Simulation summary

Ho2CN2O2 [P-3m1] by MACE-MPA-0 (machine-learned potential) → mean atomic volume 14 A^3/atom